Calculated properties

At the rev-vdW-DF2 level, ordered Ta₀.₅Nb₀.₅P in No. 44 (Imm2-type order, 33% pairs of dissimilar atoms) (remark: doubtful: it includes the strain energy of another functional's geometry) shows a configurational energy relative to the ordered Imm2 structure containing 17% unlike pairs of -0.404 meV/atom.